GdPtSn (space group P-62m) by r2SCAN meta-GGA (remark: the magnetic order is undecided) => largest site-resolved magnetic moment 7.07 μ_B, saturation magnetic polarisation Js 1.27 T, magnitude of the spin polarization at the Fermi level 6 %, energy advantage of parallel spin alignment over the best alternative arrangement 0.0 meV per magnetic atom